Computed values

compound; case; method; remark; initial-state O 1s binding-energy shift (relative to its element's mean in the defect-free film) [eV]; initial-state O 1s binding-energy shift (relative to the same atom without the defect) [eV]
a-In–Ga–Zn–O with cation ratio In:Ga:Zn = 2:1:2; "O atom (bonded to 2 In and 2 Zn; 3.06 Å from the defect) at an O vacancy holding one H (charge -1; as H on metal; the missing O was bonded to 3 In; nearest metals In at 2.1 Å, In at 2.1 Å, In at 2.2 Å, Ga at 3.3 Å and In at 3.3 Å)"; DFT-r2SCAN; "not checked against measurements; a learned potential made the glass; metals trap two of the electrons, and in HSE06 such forms are almost never as stable as charge +1; without the cell's charged background, about 0.2 eV higher per unit of positive charge; with the core hole its sign may differ"; 0.43; -0.04